First-principles data

Crystal & Symmetry & Method & Directionally averaged hole effective mass (harmonic mean) [m₀] \\
\hline
Ga2SSe2 & Imm2 & r2SCAN+D4 & 1.084 \\
Sn$_{3}$N$_{4}$ & R$\bar{3}$m & r2SCAN & 0.116 \\